Task: estimate the LAK on r²SCAN geometries result for an In atom (bonded to 5 O at 2.12 to 2.37 Å) in amorphous indium gallium zinc oxide with an atomic ratio of In:Ga:Zn = 1:1:4 (quenched, defect-free, sample ID 3) (remark: such values missed their lab check, which had only other elements; a learned potential made the glass).
Answer: ¹¹⁵In C_Q -195 MHz

Task: estimate the PBEsol + defect scattering theory result for antisite Au on the Al sublattice in AuAl (P2_1/m) (the 2e Al site whose nearest neighbor is Au at 2.61 Å, cell with β = 92°) (remark: not checked against measurements).
Answer: direction-averaged residual resistivity per atomic percent in the dilute limit 7.90 μΩ cm per at.%

Task: estimate the r²SCAN with semicore states result for an O atom (bonded to 2 In and 1 Ga at 1.82 to 2.18 Å) in InGaZnO4 quenched into the amorphous state at 3 K ps⁻¹ (quenched, defect-free, sample ID 7) (remark: such values missed their lab check; a learned potential made the glass).
Answer: ¹⁷O quadrupolar coupling constant C_Q 4.35 MHz

Task: estimate the transition-state theory on r²SCAN+rVV10 result for the reaction B-N + H2O → B-OH + H-N of one molecule with one B-N bond in amorphous SiBCN with 8% H (modelled as Si28B24N54C8H10) (at one 1.43 Å bond picked as typical, with the attacked B bonded to 3 N, and the leaving N to 3 B at angles of 111° and 123° to the bond) (remark: not checked against measurements; the glass is a bond-switching model; the attacked bond doesn't fully break; no tunnelling or back reaction).
Answer: decadic logarithm of the kinetic prefactor in s⁻¹ with the zero-point vibrational term at 25 °C 13.0, decadic logarithm of the kinetic prefactor in s⁻¹ with the zero-point vibrational term at 400 °C 12.0 and decadic logarithm of the kinetic prefactor in s⁻¹ with the zero-point vibrational term at 900 °C 11.7

Q: What does HSE06 on r²SCAN geometries give for a Zn atom (with a share of the trapped electrons; neighbours O at 2.03, 2.03 and 2.04 Å; nearest metal Ga at 2.40 Å; 2.83 Å from the defect) at interstitial H (charge -1; as a hydroxyl; nearest metals Ga at 2.4 Å, Ga at 2.6 Å, Ga at 2.6 Å, Ga at 2.8 Å and Zn at 2.8 Å) in Ga-Zn-O in the amorphous phase (Ga:Zn at. ratio 5:1) (remark: such values missed their lab check; a learned potential made the glass; it may ionize in a larger cell; metals trap two of the electrons, and in HSE06 such forms are almost never as stable as charge +1; includes a lasting rearrangement of the glass)?
A: The ⁶⁷Zn C_Q is 17.3 MHz and the quadrupolar asymmetry parameter η_Q is 0.70.

Task: estimate the DFT-r2SCAN result for an In atom (neighbours O at 2.02, 2.06, 2.08, 2.12 and 2.65 Å; nearest metal Zn at 2.88 Å; 4.08 Å from the defect) at an O vacancy (charge +1; the missing O was bonded to 3 In and 1 Zn; nearest metals Zn at 1.9 Å, In at 2.1 Å, In at 2.6 Å, In at 2.6 Å and In at 3.2 Å) in amorphous indium gallium zinc oxide with an atomic ratio of In:Ga:Zn = 2:1:3 (remark: a learned potential made the glass; it may ionize in a larger cell; this form is never the stable one in HSE06).
Answer: integrated s spin density within the atom's PAW sphere 0.001 electrons, p-orbital spin population in the atom's PAW sphere 0.001 electrons and net spin of d character in the atom's projector augmented-wave sphere 0.000 electrons

Task: estimate the DFT-r2SCAN result for B migration by the vacancy mechanism in zinc-blende InP (F-43m) (path: the lowest for long-range travel, on In's site, paired with a vacancy of In, charge -3) (remark: this method missed its lab check).
Answer: energy barrier to migration with the cell volume changed hydrostatically by -1.5% 2.829 eV, energy barrier to migration with the cell volume changed hydrostatically by +1.5% 2.609 eV, E_m at -2% biaxial (001) in-plane strain, most favourable orientation 2.810 eV, E_m at +2% biaxial (001) in-plane strain, most favourable orientation 2.601 eV, lowest migration barrier over all orientations with uniaxial stress along [110] giving -1% strain 2.708 eV and lowest migration barrier over all orientations with uniaxial stress along [110] giving +1% strain 2.685 eV

Q: What does RPBE give for a single Au adatom on Au(111) with the in-plane lattice expanded by 1.5% in both directions (remark: not checked against measurements)?
A: The hopping barrier along the easiest diffusion direction is 0.132 eV.

Task: estimate the ωB97M-V//ωB97X-D3(BJ) result for the gas-phase ion-pair formation e⁻ + SbF3 → SbF2⁺ + F⁻ + e⁻ (remark: not checked against measurements).
Answer: thermodynamic threshold energy at 0 K 10.25 eV

Q: What does CCSD(T)//ωB97X-D3(BJ) give for the gas-phase silylation reaction NbF5 + Si2Cl6 → Nb(SiCl3)F4 + SiCl3F (remark: not checked against measurements)?
A: The heat of reaction ΔH at 298 K is 12.7 kJ/mol.

Task: estimate the optB88-vdW on rev-vdW-DF2 geometries result for an ordered monolayer of the thiol C2H6S (R-SH → RS* + ½ H2, R = ethyl) on clean TiN(100) surface (3.2 molecules/nm², 2 per cell) (remark: not checked against measurements).
Answer: monolayer formation energy per molecule from the uncoated substrate and the vapor (negative values favorable) -1.38 eV

Q: What does HISS give for interstitial H near the interface of monoclinic HfO2(001) on amorphous SiO2 (0.5 Å into the amorphous SiO2 from interface 1, bonded to 1 O at charge +1, bonded to 2 Hf at charge -1, Fermi level at the VBM of monoclinic HfO2, against H2 molecules) (remark: one site in one model; its depth differs with its charge; not checked against measurements)?
A: The ΔH_f (q = -1) is 5.48 eV.

Task: estimate the DFT-r2SCAN result for an O self-interstitial adjacent to a Si atom occupying a Hf lattice site in ordered Hf0.5Zr0.5O2 (Pc) (polar orthorhombic phase, Hf and Zr in alternate (001) planes, charge 0, C1 symmetry, local vibrational mode: the only one, mainly a stretch of O-O) (remark: the structure may be metastable in r2SCAN).
Answer: KE(defect O)/KE(mode) 0.53 and mode kinetic energy fraction on O at 1.43 Å from the defect's O 0.45

Q: What does r²SCAN+rVV10 give for aniline adsorbed on amorphous Si2N2O (1.7 NH2/nm², 3.4 OH/nm², 3.4 NH/nm²) (1.18 nm² supercell) (remark: not checked against measurements; one patch of a glass that a learned potential made; the slab has a lower form)?
A: The molecular adsorption energy, E(surface + molecule) − E(surface) − E(molecule) is -0.84 eV.

Task: estimate the DFT (LDA) result for Na-Ga co-doped wurtzite ZnO with 8.33% Na and 8.33% Ga on the cation sites (fully relaxed, single Zn40Na4Ga4O48 SQS) (remark: not checked against measurements).
Answer: static dielectric constant in the c-plane, strain-clamped 9.40 and ε_∥(0) for E ∥ c at fixed strain 10.34

Task: estimate the DFT-HSE06 result for a Cr atom occupying a Ga lattice site in beta-gallia (charge +2, spin 1/2, on the Ga site with 4 O at a mean 1.84 Å, about Cs symmetry, nucleus: Ga with 6 O at 1.91 to 2.13 Å, 3.44 Å from the atom with the most spin, mean of 2 alike) (remark: the isotropic part lacks core polarization).
Answer: smallest-magnitude principal value of the ⁶⁹Ga hyperfine tensor 25.9 MHz, intermediate-magnitude principal value of the ⁶⁹Ga hyperfine tensor 26.4 MHz and principal value of A(⁶⁹Ga) with the greatest magnitude 32.2 MHz

Q: What does transition-state theory on r²SCAN+rVV10 give for tricarbonyl(1,3-cyclohexadiene)ruthenium adsorbed on a full inhibitor layer of ethanol (bound by EtOH → C2H5O* + ½ H2; 5.7 per nm²) on bare Ru(0001) (1.57 nm² cell, gas at 10 Pa) (remark: not checked against measurements; it binds more strongly between the inhibitors; rates may be too high at low temperature; with estimated vibrations)?
A: The log10 of the equilibrium fractional coverage by the intact molecule at 250 °C, ignoring reactions is -10.4.

Q: What does RPBE on rescaled PBEsol geometries give for a (750) slab of wolfram (Im-3m) (off-cut from (110), not reconstructed) (remark: not checked against measurements)?
A: The workfunction is 4.4 eV.
In the lab, W (Im-3m) shows a work function of 4.38 eV (mean of literature values, contact potential).

Task: estimate the DFT-HSE06 result for a substitutional nitrogen impurity (N_O) in an amorphous oxide of In and Ga in the atomic ratio 3:1 (where the host O had one 1.93 Å bond to Ga and three bonds to In of 2.14, 2.16 and 2.27 Å) (remark: a learned potential made the glass; not checked against measurements, and a related check on crystals missed; the RPA puts such levels lower in energy; one site in one model).
Answer: transition level (+1/-1) below E_c 0.60 eV

Q: What does DFT-PBEsol give for the Si vacancy on Si-terminated ThSi2-type LaSi2(112) (ideal cut, lowest-energy termination) (remark: the same calculation in r2SCAN missed its lab check on pure metals' adatoms; this ideal face wouldn't be stable in equilibrium)?
A: The migration barrier perpendicular to [-110] is 1.09 eV and the diffusion activation energy normal to [-110], including the defect formation energy, for the stoichiometric crystal at 300 °C is 2.12 eV.

Task: estimate the PBEsol on r²SCAN+rVV10 geometries result for a substrate-free TiO2 film (tetragonal rutile, P42/mnm) with (101) orientation and 6 layers of cations (2×1 supercell, 2 × (NH substituted for O) per 50 Å² cell on each surface) (remark: not checked against measurements).
Answer: γ_surf (mean of both faces, relative to the crystal and free NH3 and H2O at 0 K) 1.4 J/m2 and energy of reaction of the bare film with NH3 to release H2O, per O replaced by NH (exothermic if negative) 0.363 eV

Task: estimate the r²SCAN+rVV10 result for a full inhibitor layer of benzaldehyde (bound by benzaldehyde + H* → C7H7O*) on a-Si3N4 surface bearing 4.3 NH2 groups and 4.3 NH groups per nm² (A = 1.16 nm², θ = 4.3 molecules nm⁻²) (remark: this method missed its lab check on layers' densities and losses; one patch of a glass that a learned potential made; the slab has a lower form; this layer may not form).
Answer: mean energy of reaction per molecule -0.89 eV and ΔE for re-adding the most weakly bound molecule to the layer -0.84 eV

Q: What does rev-vdW-DF2 give for atomic S on the Al/Sc-terminated Al3Sc(111) surface (1.1 S atoms/nm², most stable site) (remark: this method missed its lab check on pure metals)?
A: The reaction energy for H2S(g) → S(ads) + H2(g) (negative if exothermic) is -2.23 eV.

Task: estimate the detailed balance with unit sticking on optB88-vdW//rev-vdW-DF2 result for CH3CCH adsorbed on Si-terminated t-MoSi2(112) (remark: the same calculation in rev-vdW-DF2 missed its lab check on binding energies).
Answer: log10(k_des/s⁻¹) at 200 °C -3.8, log10(k_des/s⁻¹) at 300 °C 0.0 and log10(k_des/s⁻¹) at 400 °C 2.6

Q: What does B2GP-PLYP-D3(BJ)//ωB97X-D3(BJ) give for the gas-phase dissociative ionization e⁻ + Se(SMe)2 → Se(SMe) + SMe⁺ + 2 e⁻ (remark: not checked against measurements)?
A: The thermodynamic threshold energy at 0 K is 11.21 eV.

Task: estimate the DFT-PBEsol result for δ′-NbN (P63/mmc).
Answer: lattice parameter a 2.959 Å and c 5.507 Å
In experiments on it, a = 2.97, c = 5.55 Å (δ').

Q: What does r²SCAN+rVV10 give for the reaction SiH2CH3* + H* → SiH2* + CH4(g) (elimination from an adsorbed fragment; the group's CH3 leaves with the other site's H) at neighbouring atoms of two dimers in one row (Si-SiH2CH3 and Si-H) on H-terminated Si(001)-(2×1) except at the reaction site (2.36 nm² surface cell) (remark: the path's product lies well above the lowest)?
A: The ZPE correction to the reaction energy, with separated products as the final state is -0.01 eV.

Q: What does r²SCAN + Landauer transport give for the interface between hcp Ru(0001) and fcc Al(111) (bottom layer first, strain at most 2.2%, close-packed rows parallel) (remark: this method missed its lab check; an idealized interface)?
A: The resistance-area product is 1.15 fΩ m², the mean electron reflectivity seen from the lower Ru is 66.6 %, the mean reflection coefficient for electrons arriving from the top Al layer is 61.6 % and the area-normalized Landauer conductance is 0.5558 ×10¹⁵ S/m².

Task: estimate the PBEsol + Boltzmann transport with a constant mean free path result for La2Cu2In (P4/mbm) (r2SCAN structure) (remark: the same calculation in r2SCAN missed its lab check; the mean Hall coefficient's sign depends on the scattering that is assumed).
Answer: ordinary low-field Hall coefficient R_H for B ∥ a at 295 K (negative for electrons) 0.953 ×10⁻¹⁰ m³/C, low-field ordinary Hall coefficient R_H at 295 K for B ∥ c 3.08 ×10⁻¹⁰ m³/C and direction-averaged ordinary low-field Hall coefficient R_H at 295 K (negative for electrons) 1.66 ×10⁻¹⁰ m³/C

Q: What does DFT-r2SCAN give for interstitial Pd in PdAl (P213) (in an open site, not as a dumbbell, lowest such form found)?
A: The Ω_rel (supercell size: 128 sites) is 24.2 Å³ and the Bader net charge of the palladium interstitial is -1.66 e.

Q: What does DFT-HSE06 give for an N vacancy near the interface of pseudomorphic Al0.25Ga0.75N on GaN(0001) (1.6 Å into the GaN from interface 1, the Ga face, (0001), of GaN against Al0.25Ga0.75N, at a site bonded to 4 Ga) (remark: one site in one model; this method missed its lab check)?
A: The isotropic Ga-69 hyperfine coupling constant of the atom with the largest spin density, charge state +2 is 72.7 MHz.

Task: estimate the DFT-HSE06 result for a Ru atom occupying a Si lattice site in 3C-carborundum (F-43m).
Answer: closest ruthenium–carbon distance, charge state +2 1.92 Å, displacement of Ru from the lattice site in charge state +2 0.01 Å, closest ruthenium–carbon distance, charge state +1 1.95 Å, displacement of Ru from the lattice site in charge state +1 0.00 Å, closest ruthenium–carbon distance, charge state 0 1.97 Å and displacement of Ru from the lattice site in charge state 0 0.01 Å